Calculations on CuGeF6 (P-1) with r²SCAN yield a dE_g/dP of -14.0 meV/GPa, a theoretical slope of Eg versus the natural logarithm of volume of 0.46 eV, a theoretical volume deformation potential of the minimum direct band gap of 0.45 eV, a logarithmic derivative of the magnetic moment with respect to volume of -0.02 and an incompressibility K of 32.7 GPa.

Calculations on Na2Cr3Cl8 (C2/m) with r²SCAN+U+rVV10 shifted to the HSE06 gap yield a direct-transition absorption onset at α = 1 × 10⁴ cm⁻¹ of 3.31 eV, a theoretical excess of the optical onset over the energy gap of 0.03 eV, a direct-transition absorption onset at α = 10 × 10⁴ cm⁻¹ of 6.10 eV, an α_direct at λ = 589 nm of 0.00 per μm and a η_max of an ideal 0.5 μm thick solar cell (direct transitions only) of 1.1 %.